DFT results

isolated neutral Ni–Rh diatomic system, lowest potential curve found, separated-atom asymptote set to zero by scalar-relativistic CCSD(T) (remark: not checked against measurements) => interaction energy (0.7 Å apart) 558.4 eV, interaction energy (0.8 Å apart) 319.5 eV, interaction energy (0.9 Å apart) 190.7 eV, interaction energy (1 Å apart) 116.2 eV, interaction energy (1.1 Å apart) 70.95 eV, interaction energy (1.2 Å apart) 42.96 eV
isolated neutral Rh–I diatomic system, lowest potential curve found, separated-atom asymptote set to zero by scalar-relativistic r2SCAN (remark: not checked against measurements) => interaction energy (0.35 Å apart) 8967.2 eV, interaction energy (0.4 Å apart) 6197.5 eV, interaction energy (0.45 Å apart) 4483.8 eV, interaction energy (0.5 Å apart) 3336.2 eV, interaction energy (0.6 Å apart) 1900.1 eV, interaction energy (0.7 Å apart) 1095.7 eV
isolated neutral Mn–Fe diatomic system, lowest potential curve found, separated-atom asymptote set to zero by scalar-relativistic PBE0 (remark: not checked against measurements) => interaction energy (1.8 Å apart) 1.893 eV, interaction energy (2 Å apart) 0.365 eV, interaction energy (2.2 Å apart) -0.409 eV
isolated neutral S–Rb diatomic system, lowest potential curve found, separated-atom asymptote set to zero by scalar-relativistic Hartree-Fock (remark: not checked against measurements) => interaction energy (1.1 Å apart) 84.96 eV, interaction energy (1.2 Å apart) 56.70 eV, interaction energy (1.3 Å apart) 38.19 eV, interaction energy (1.4 Å apart) 26.17 eV, interaction energy (1.5 Å apart) 18.39 eV, interaction energy (1.6 Å apart) 13.29 eV
an isolated pair of neutral Cu and Sr atoms, lowest electronic state found, relative to the separate atoms by scalar-relativistic LDA (remark: not checked against measurements) => interaction energy (0.6 Å apart) 989.0 eV, interaction energy (0.7 Å apart) 547.2 eV, interaction energy (0.8 Å apart) 308.5 eV, interaction energy (0.9 Å apart) 182.4 eV, interaction energy (1 Å apart) 112.0 eV, interaction energy (1.1 Å apart) 70.35 eV
isolated neutral Ge–Re diatomic system, lowest potential curve found, separated-atom asymptote set to zero by scalar-relativistic LDA (remark: not checked against measurements) => interaction energy (0.35 Å apart) 8270.7 eV, interaction energy (0.4 Å apart) 5613.5 eV, interaction energy (0.45 Å apart) 3944.8 eV, interaction energy (0.5 Å apart) 2834.0 eV, interaction energy (0.6 Å apart) 1486.6 eV, interaction energy (0.7 Å apart) 812.4 eV
an isolated pair of neutral Ge and Cs atoms, lowest electronic state found, relative to the separate atoms by scalar-relativistic ωB97M-V (remark: not checked against measurements) => interaction energy (0.3 Å apart) 10325.9 eV, interaction energy (0.35 Å apart) 7000.8 eV, interaction energy (0.4 Å apart) 4888.6 eV, interaction energy (0.45 Å apart) 3437.1 eV, interaction energy (0.5 Å apart) 2491.3 eV, interaction energy (0.6 Å apart) 1411.7 eV
isolated neutral Cl–Cd diatomic system, lowest potential curve found, separated-atom asymptote set to zero by scalar-relativistic ωB97M-V (remark: not checked against measurements; the basis may hold a barely bound electron too tightly) => interaction energy (0.45 Å apart) 1999.2 eV
isolated neutral Ti–Cd diatomic system, lowest potential curve found, separated-atom asymptote set to zero by scalar-relativistic LDA (remark: not checked against measurements) => interaction energy (0.3 Å apart) 7036.7 eV, interaction energy (0.35 Å apart) 4731.2 eV, interaction energy (0.4 Å apart) 3310.1 eV, interaction energy (0.45 Å apart) 2387.2 eV, interaction energy (0.5 Å apart) 1770.0 eV, interaction energy (0.6 Å apart) 1004.6 eV
isolated neutral Cr–Ni diatomic system, lowest potential curve found, separated-atom asymptote set to zero by scalar-relativistic Hartree-Fock (remark: not checked against measurements) => interaction energy (0.6 Å apart) 573.3 eV, interaction energy (0.7 Å apart) 315.6 eV, interaction energy (0.8 Å apart) 185.7 eV, interaction energy (0.9 Å apart) 114.0 eV, interaction energy (1 Å apart) 71.68 eV, interaction energy (1.1 Å apart) 46.37 eV
isolated neutral Be–Se diatomic system, lowest potential curve found, separated-atom asymptote set to zero by scalar-relativistic LDA (remark: not checked against measurements) => interaction energy (0.35 Å apart) 808.5 eV, interaction energy (0.4 Å apart) 589.3 eV, interaction energy (0.45 Å apart) 431.1 eV, interaction energy (0.5 Å apart) 316.9 eV, interaction energy (0.6 Å apart) 177.5 eV, interaction energy (0.7 Å apart) 105.5 eV
isolated neutral Mn–Y diatomic system, lowest potential curve found, separated-atom asymptote set to zero by scalar-relativistic MP2 (remark: not checked against measurements; less sure, as one determinant describes the pair poorly; far from CCSD(T), as second order isn't enough) => interaction energy (1.6 Å apart) -0.705 eV, interaction energy (1.8 Å apart) -0.433 eV
isolated neutral Be–Xe diatomic system, lowest potential curve found, separated-atom asymptote set to zero by scalar-relativistic LDA (remark: not checked against measurements) => interaction energy (0.4 Å apart) 890.5 eV, interaction energy (0.45 Å apart) 667.0 eV, interaction energy (0.5 Å apart) 507.9 eV, interaction energy (0.6 Å apart) 303.3 eV, interaction energy (0.7 Å apart) 188.1 eV, interaction energy (0.8 Å apart) 122.5 eV
an isolated pair of neutral He and La atoms, lowest electronic state found, relative to the separate atoms by scalar-relativistic Hartree-Fock (remark: not checked against measurements) => interaction energy (0.8 Å apart) 68.52 eV, interaction energy (0.9 Å apart) 45.38 eV, interaction energy (1 Å apart) 31.05 eV, interaction energy (1.1 Å apart) 21.77 eV, interaction energy (1.2 Å apart) 15.46 eV, interaction energy (1.3 Å apart) 10.99 eV
an isolated pair of neutral P and Ba atoms, lowest electronic state found, relative to the separate atoms by scalar-relativistic PBE0 (remark: not checked against measurements) => interaction energy (0.6 Å apart) 880.7 eV, interaction energy (0.7 Å apart) 532.3 eV, interaction energy (0.8 Å apart) 340.1 eV, interaction energy (0.9 Å apart) 230.7 eV, interaction energy (1 Å apart) 160.8 eV, interaction energy (1.1 Å apart) 111.0 eV
isolated neutral N–Ge diatomic system, lowest potential curve found, separated-atom asymptote set to zero by scalar-relativistic PBE0 (remark: not checked against measurements) => interaction energy (0.9 Å apart) 54.24 eV, interaction energy (1 Å apart) 30.96 eV, interaction energy (1.1 Å apart) 16.18 eV, interaction energy (1.2 Å apart) 7.062 eV, interaction energy (1.3 Å apart) 1.656 eV, interaction energy (1.4 Å apart) -1.365 eV
isolated neutral Ca–Zn diatomic system, lowest potential curve found, separated-atom asymptote set to zero by scalar-relativistic MP2 (remark: not checked against measurements) => interaction energy (1.2 Å apart) 39.33 eV, interaction energy (1.8 Å apart) 6.466 eV, interaction energy (2 Å apart) 3.945 eV, interaction energy (2.2 Å apart) 2.467 eV, interaction energy (2.4 Å apart) 1.383 eV, interaction energy (2.6 Å apart) 0.735 eV
isolated neutral Fe–Ga diatomic system, lowest potential curve found, separated-atom asymptote set to zero by scalar-relativistic MP2 (remark: not checked against measurements) => interaction energy (2.2 Å apart) -0.125 eV
isolated neutral F–Au diatomic system, lowest potential curve found, separated-atom asymptote set to zero by scalar-relativistic ωB97M-V (remark: not checked against measurements) => interaction energy (0.6 Å apart) 585.7 eV, interaction energy (0.7 Å apart) 334.2 eV, interaction energy (0.8 Å apart) 198.3 eV, interaction energy (0.9 Å apart) 119.9 eV, interaction energy (1 Å apart) 72.31 eV, interaction energy (1.1 Å apart) 42.58 eV
isolated neutral He–Co diatomic system, lowest potential curve found, separated-atom asymptote set to zero by scalar-relativistic r2SCAN (remark: not checked against measurements) => interaction energy (0.05 Å apart) 10722.4 eV, interaction energy (0.07 Å apart) 6760.0 eV, interaction energy (0.1 Å apart) 3984.9 eV, interaction energy (0.125 Å apart) 2802.0 eV, interaction energy (0.15 Å apart) 2067.8 eV, interaction energy (0.2 Å apart) 1218.4 eV
isolated neutral Ge–W diatomic system, lowest potential curve found, separated-atom asymptote set to zero by scalar-relativistic Hartree-Fock (remark: not checked against measurements) => interaction energy (0.35 Å apart) 8196.2 eV, interaction energy (0.4 Å apart) 5553.2 eV, interaction energy (0.45 Å apart) 3899.9 eV, interaction energy (0.5 Å apart) 2806.7 eV, interaction energy (0.6 Å apart) 1484.5 eV, interaction energy (0.7 Å apart) 812.5 eV
isolated neutral In–La diatomic system, lowest potential curve found, separated-atom asymptote set to zero by scalar-relativistic CCSD(T) (remark: not checked against measurements) => interaction energy (2.8 Å apart) -1.099 eV
isolated neutral Zn–I diatomic system, lowest potential curve found, separated-atom asymptote set to zero by scalar-relativistic r2SCAN (remark: not checked against measurements) => interaction energy (2.2 Å apart) -1.121 eV, interaction energy (2.4 Å apart) -1.544 eV
an isolated pair of neutral O and Se atoms, lowest electronic state found, relative to the separate atoms by scalar-relativistic LDA (remark: not checked against measurements) => interaction energy (1 Å apart) 32.03 eV, interaction energy (1.1 Å apart) 14.45 eV, interaction energy (1.2 Å apart) 4.321 eV, interaction energy (1.3 Å apart) -1.344 eV, interaction energy (1.4 Å apart) -4.357 eV, interaction energy (1.5 Å apart) -5.798 eV